Calculated properties

r2SCAN with HSE06 band edges predicts that the MoSi₂/O-terminated diamond (110) metal-semiconductor junction (remark: this method failed its lab check) has a barrier height ΦBn of 2.93 eV and a barrier height ΦBp of 2.37 eV. r2SCAN+rVV10 predicts that RbDyO₂ (10-14) on a Bi₂Te₃ (0001) substrate has a W_sep of 0.31 J/m², a smallest cross-interface atomic separation of 3.50 angstrom and an interface dipole potential of -0.80 eV. HSE06 + spin-orbit coupling gives In0.6875Al0.3125P/Al0.0625Ga0.9375As on GaAs(001) a band offset CBM(Al₀.₀₆₂₅Ga₀.₉₃₇₅As) − CBM(In₀.₆₈₇₅Al₀.₃₁₂₅P) of -0.256 eV, a band offset VBM(In₀.₆₈₇₅Al₀.₃₁₂₅P) − VBM(Al₀.₀₆₂₅Ga₀.₉₃₇₅As) of -0.507 eV, a calculated energy gap of In₀.₆₈₇₅Al₀.₃₁₂₅P of 2.137 eV and a calculated energy gap of Al₀.₀₆₂₅Ga₀.₉₃₇₅As of 1.373 eV. HSE06 + spin-orbit coupling predicts that the AlₓGa₁₋ₓSb (x = 0.875)/InAs heterojunction, pseudomorphic on GaSb(110) has a band offset CBM(InAs) − CBM(Al₀.₈₇₅Ga₀.₁₂₅Sb) of -1.407 eV, a band offset VBM(Al₀.₈₇₅Ga₀.₁₂₅Sb) − VBM(InAs) of 0.284 eV, a calculated energy gap of Al₀.₈₇₅Ga₀.₁₂₅Sb of 1.376 eV and a calculated energy gap of InAs of 0.253 eV. r2SCAN with HSE06 band edges gives the ZrZn₂/ZnO (0001) metal-semiconductor junction (remark: this method failed its lab check) a barrier height ΦBn of -1.11 eV and a barrier height ΦBp of 3.61 eV. r2SCAN gives LaPt5 on AlGaAs2(001) an interfacial energy of 0.37 J/m². r2SCAN+rVV10 gives F-43m InAs(110) on R-3 MgPSe3(0001) a W_sep of 0.20 J/m², a smallest cross-interface atomic separation of 3.58 angstrom and an interface dipole potential of 0.15 eV. r2SCAN+rVV10 predicts that P21/c MoO2(10-1) on P-3m1 BaMg2P2(0001) (remark: this method failed a lab check: work of separation) has a W_sep of 0.94 J/m². r2SCAN+rVV10 predicts that Pnma Mg2SiO4(100) on P4/nmm BaHBr(001) has a W_sep of 0.63 J/m², a smallest cross-interface atomic separation of 2.50 angstrom and an interface dipole potential of -1.06 eV. r2SCAN+rVV10 gives Fm-3m LaS(100) on Pm-3m Sc3InN(100) a W_sep of 1.24 J/m², a smallest cross-interface atomic separation of 2.71 angstrom and a V_CPD of -1.28 eV. r2SCAN+rVV10 gives Sn(100) on Mo-ended Mo3Si(110) (A15 structure) a W_sep of 3.36 J/m², a contact angle of 0 deg and a metal–substrate distance of 1.73 angstrom. r2SCAN+rVV10 gives the Li (110)/N-terminated Ti₃AlN (001) interface a W_sep of 1.75 J/m², an adhesion work (no more than twice the surface energy of the metal) of 1.10 J/m², a contact angle of 0 deg and a metal–substrate distance of 2.05 angstrom. r2SCAN+rVV10 gives epitaxial Lu₂O₃ on a Si (111) substrate (remark: not checked against measurements) an electronic contribution to the film's out-of-plane dielectric constant of 3.88. r2SCAN+rVV10 predicts that Cu₂GeTe₃ (010) on an InAs (110) substrate has a smallest cross-interface atomic separation of 2.35 angstrom and an interface dipole potential of -0.26 eV. r2SCAN with HSE06 band edges predicts that the NbIr/3C-SiC (110) metal-semiconductor junction (remark: this method failed its lab check) has a barrier height ΦBn of 0.77 eV and a barrier height ΦBp of 1.45 eV. r2SCAN+rVV10 with HSE06 band edges predicts that Pnma PtSi(011) on Pmc21 InGaN2(110) [wurtzite (10-10)] (remark: this method failed a lab check: a barrier's change between two metals on one substrate) has a barrier height ΦBn of -0.23 eV and a barrier height ΦBp of 1.82 eV. r2SCAN+rVV10 gives Pmmn Cu3Al(100) on P-3m1 Ta2C(10-10) a W_sep of 4.15 J/m², a smallest cross-interface atomic separation of 2.47 angstrom and a V_CPD of 0.62 eV. HSE06 gives (110)-oriented PtSi contact on (111)-oriented silicon, with antimony substituted for silicon at the interface (1.3×10¹⁴/cm²) (remark: an idealized interface; the same calculation in r2SCAN failed its lab check) an n-type Schottky barrier ΦBn of 0.46 eV and a barrier height for hole injection from the contact of 0.69 eV. r2SCAN+rVV10 gives LaSe (100) on a Li₃As (10-11) substrate (remark: this method failed a lab check: work of separation) a W_sep of 0.89 J/m². r2SCAN+rVV10 with HSE06 band edges predicts that P63/mmc MoSe2(0001) on P63/mmc BN(0001) has a band offset VBM(MoSe₂) − VBM(BN) of 1.43 eV and a band offset CBM(MoSe₂) − CBM(BN) of -2.69 eV. r2SCAN+rVV10 with HSE06 band edges gives the ferroelectric orthorhombic ZrO₂ (100)/Ge₂Sb₂Te₅ (0001) heterojunction a band offset VBM(ZrO₂) − VBM(Ge₂Sb₂Te₅) of -3.12 eV and a band offset CBM(ZrO₂) − CBM(Ge₂Sb₂Te₅) of 2.04 eV. r2SCAN+rVV10 with HSE06 band edges predicts that a hexagonal NbN (10-10) contact to BAs (110) (remark: this method failed a lab check: a barrier's change between two metals on one substrate) has a barrier height ΦBn of 0.64 eV and a barrier height ΦBp of 1.12 eV. r2SCAN+rVV10 predicts that TiO₂ (101) [P4₂/mnm] on an Ir (111) substrate (remark: this method missed its lab check) has a bulk static εzz of the film material (z along the film normal) of 476 and an optical permittivity ε_opt of the film material (bulk crystal, along the film normal) of 7.46. dielectric-dependent PBE0 predicts that amorphous Ga0.6Y0.4O1.29N0.14 on 4H-SiC (remark: a learned potential made the glass) has a calculated band gap of the dielectric of 4.812 eV.